Computed values

According to r2SCAN+rVV10, Cu2MgSnTe4 in I-4 (at 300 kelvin) has a lattice component of thermal conductivity (κ_l) of 6.4 W/mK, an isotopically pure lattice thermal conductivity of 6.5 W/mK, a κ_L at 100 nm grain size of 2.9 W/mK, a lattice heat diffusivity of 4.7 mm²/s, a C_V/V of 1.35 MJ/(m³ K) and an anharmonic phonon linewidth as a percentage of phonon frequency (weighted by heat capacity) of 1.5.